Simulation summary

Q: What does the Wannier-Mott model (on r2SCAN's masses and permittivity) give for AlSeBr (P63mc)?
A: The exciton binding energy Eb (Wannier–Mott model) is 0.159 eV and the Wannier-Mott exciton radius is 10.9 Å.

Q: What does PBEsol give for Sc3Ni2Si7 (Cmmm)?
A: The magnetic moment per atom is 0.0 μB/atom.